{"compound": "Ni2Fe3GaO8", "space_group": "R3m, no. 160", "method": "r2SCAN+U", "formation energy [eV/atom]": -1.61}
{"compound": "RuO3", "space_group": "R-3c", "system": "double counting: following, bands: pbesol, kelvin: 600", "method": "PBEsol+DMFT at 600 K, paramagnetic", "DMFT gap in the paramagnetic phase [eV]": 0.0, "correlation-induced mass enhancement calculated with DMFT": 1.25, "γ per formula unit (DMFT) [mJ/(mol K²)]": 9.5, "largest long-time local moment (z component, paramagnetic DMFT) [Bohr magnetons]": 0.34, "maximum instantaneous local moment along a single axis (DMFT) [Bohr magnetons]": 1.71}
{"compound": "Ba2AgAu6", "space_group": "C2, no. 5", "method": "DFT-r2SCAN", "mass density [g/cm³]": 11.74, "energy above the lowest-energy combination of other phases [meV per atom]": 17, "cohesive energy per atom [eV/atom]": 3.62, "electronic DOS g(EF) [per eV per atom]": 0.25}
{"compound": "trititanium pentoxide", "space_group": "Cc, no. 9", "method": "r2SCAN+U", "bulk modulus [GPa]": 193}
{"compound": "selenium monoxide", "space_group": "P1, no. 1", "method": "r2SCAN+rVV10", "mass density [g/cm³]": 4.13, "energy above the lowest-energy combination of other phases [meV per atom]": 44, "cohesive energy per atom [eV/atom]": 3.30}
{"compound": "rhombohedral bismuth telluride", "space_group": "R-3m, no. 166", "method": "r2SCAN+rVV10", "mass density [g/cm³]": 7.59, "energy above the lowest-energy combination of other phases [meV per atom]": -64, "cohesive energy per atom [eV/atom]": 2.79, "measured": "density = 7.862 g/cm³ (tellurobismuthite, Bi2Te2S type, 298 K, X-ray diffraction), cohesive energy = 2.34 eV per atom (heats of formation)"}
{"compound": "gallium antimonate", "space_group": "I41md, no. 109", "system": "spin polarisation off", "method": "DFT-r2SCAN", "mass density [g/cm³]": 6.58, "cohesive energy per atom [eV/atom]": 4.59, "measured": "GaSbO4 (rutile, P42/mnm): density = 6.54 g/cm³"}
{"compound": "V3Al", "space_group": "Pm-3n, no. 223", "method": "r2SCAN+rVV10", "maximum on-site magnetic moment [Bohr magnetons]": 1.04, "spontaneous magnetization [T]": 0.00, "absolute DOS spin polarization at EF [%]": 0.00, "energy advantage of parallel spin alignment over the best alternative arrangement [meV per magnetic atom]": -8.3}
{"compound": "Mg4VO5", "space_group": "R-3m, no. 166", "system": "double counting: following, kelvin: 600", "method": "r2SCAN+DMFT at 600 K, paramagnetic", "DMFT gap in the paramagnetic phase [eV]": 3.4, "largest long-time local moment (z component, paramagnetic DMFT) [Bohr magnetons]": 2.89, "maximum instantaneous local moment along a single axis (DMFT) [Bohr magnetons]": 2.96}
{"compound": "TlAcS2", "space_group": "P4/mmm", "method": "HSE06 with spin-orbit coupling", "calculated band gap [eV]": 0.49}
{"compound": "Zr4Ru", "space_group": "I4/m, no. 87", "system": "(210) surface", "method": "DFT-r2SCAN", "surface formation energy [J m-2]": 1.78}
{"compound": "NiPd3Si4", "space_group": "P21/m, no. 11", "method": "DFT-r2SCAN", "formation energy [eV/atom]": -0.48}